At the r2SCAN+rVV10 level, GaTeCl (Pnma) shows a formation energy from the elements of -0.86 eV atom⁻¹.
According to r2SCANh, Si15BC16 (P3m1) has a density ρ of 3.21 g/cc.